Calculated properties

Q: What does r²SCAN give for La2CuTaN4 (space group P4/mmm)?
A: The V/N is 15.9 Å^3/atom.